| formula | symmetry | case | functional | remark | result | measured |
|---|---|---|---|---|---|---|
| tetragonal Co3Ni | I4/mmm | - | HSE06 hybrid DFT | - | theoretical band gap Eg 0.00 eV | - |
| rhombohedral potassium lanthanum sulfide | R-3m | (11-20) surface, 10.6 Å thick film | HSE06 hybrid DFT | - | specific surface energy 0.70 J m⁻² | - |
| orthorhombic molybdenum diphosphide | Cmc21 | - | PBEsol+DMFT | - | largest local d moment surviving at long times in the paramagnet 0.056 μB; instantaneous d-shell moment (maximum over sites) 1.710 μB | - |
| orthorhombic Cd4HgS3Se2 | Imm2 | (100) surface, 8.4 Å thick film | TM | doubtful: it includes the strain energy of another functional's geometry | specific surface energy 0.36 J m⁻² | - |
| monoclinic ScInS3 | Cc | Cl-on-S substitution (Cl_S) (next to 2 In and 1 Sc), 1 out of 18 | DFT-LDA | doubtful | total spin moment per cell 0.000 μB; maximum atom-resolved spin moment 0.000 μB | - |
| trigonal CdHgZnSe3 | P3m1 | - | r2SCAN meta-GGA | - | lattice parameter along the a axis 4.232 angstrom; cell parameter along the c axis 20.93 angstrom | - |
| orthorhombic MgZnTe2 | Pmn21 | - | DFT (PBEsol) | - | mass density 4.681 g/cm3; average nearest-neighbor distance 2.667 angstrom; lattice parameter along the a axis 4.401 angstrom; unit-cell parameter b 8.893 angstrom; cell parameter along the c axis 6.251 angstrom; average distance d_avg from Mg to the 4 nearest atoms 2.777 angstrom | - |
| HfGa2-type TiAl2 | - | W-on-Al substitution (W_Al) (next to 8 Al and 4 Ti), 1 out of 16 | BEEF-vdW | - | electronic density of states near the Fermi level (within about 0.4 eV) 0.508 states/eV per atom | - |
| Y2Co3ZnGe4 | C222 | Sc substituting for Y, 1 in 6 | r2SCAN meta-GGA | - | ΔE_sub 0.68 eV | - |
| orthorhombic CoNi2 | Immm | (001) surface, 14.7 Å thick film | r2SCAN meta-GGA | - | electronic density of states near the Fermi level (within about 0.2 eV) 0.850 states/eV per atom; spin polarization near the Fermi level -68.48 %; maximum atom-resolved spin moment 1.942 μB | - |
| monoclinic In3Al2P5 | Cm | (010) surface, 6.1 Å thick film | HSE06 hybrid DFT | - | specific surface energy 0.83 J m⁻² | - |
| rhombohedral Na3InCl6 | R-3 | neutral Cl vacancy (V_Cl), calculated in a cell of 30 atoms | HSE06 hybrid DFT | - | theoretical largest energy gap near the Fermi level 2.651 eV; theoretical energy of the lowest unoccupied state relative to the highest occupied state 1.230 eV; total spin moment per cell 1 μB; maximum atom-resolved spin moment 0.388 μB | - |
| orthorhombic Na2ZnGe2Se6 | Fmmm | Li-on-Zn substitution (Li_Zn), 1 out of 4 | HSE06 hybrid DFT | - | theoretical largest energy gap near the Fermi level 2.367 eV; theoretical energy of the lowest unoccupied state relative to the highest occupied state 0.000 eV | undoped Na2ZnGe2Se6 (tetragonal): band gap = 2.36 eV |
| trigonal YAgS2 | P3m1 | - | DFT (PBEsol) | - | K0 73 GPa | - |
| trigonal Na2ThAs2 | P-3m1 | - | r²SCAN+SOC | - | electron band mass 0.63 m₀ | - |
| cubic TiCo4Cu | F-43m | - | EAM (force field) | - | volume 12.6 Å^3/atom | - |
| metacinnabar (mercury sulfide) | - | Ta-on-Hg substitution (Ta_Hg), 1 out of 16 | r2SCAN meta-GGA | doubtful: two programs disagree under PBEsol | ΔE_sub -0.27 eV | - |
| Sc6Bi3SbTe2 | C2 | - | MACE-MPA-0 (machine-learned potential) | - | K0 60 GPa | - |
| orthorhombic MgAg2Ga5 | Pbam | Si-on-Ga substitution (Si_Ga) (site 2 of 3), 1 out of 20 | r2SCAN meta-GGA | doubtful: it includes the strain energy of another functional's geometry | ΔE_sub 0.77 eV | - |
| monoclinic Ca2Ti3O8 | C2/m | (110) surface, 5.2 Å thick film | HISS | - | ionisation energy 8.33 eV | - |
| tetragonal NbPt8 | I4/mmm | - | DFT (PBEsol) | - | lowest optical phonon frequency at Γ (imaginary shown as negative) 91.55 cm^-1 | - |
| tetragonal SrIrSi | P4/nmm | - | DFT-LDA | - | electronic density of states near the Fermi level (within about 0.4 eV) 0.482 states/eV per atom | - |
| tetragonal Ta3WRu2 | P4/mmm | (101) surface, 9.0 Å thick film | r2SCAN meta-GGA | - | electronic density of states near the Fermi level (within about 0.2 eV) 0.766 states/eV per atom | - |
| alpha-NiMoO4 | C2/m | Fe substituting for Ni (site 2 of 2), 1 in 4 | r²SCAN+rVV10 | - | ΔE_sub -0.33 eV | - |